Computed values

| formula | symmetry | theory | net magnetic moment μ [Bohr magnetons per atom] |
|---|---|---|---|
| tetragonal SrCa(O2)2 | P4/mmm | DFT (r2SCAN) | 0.00 |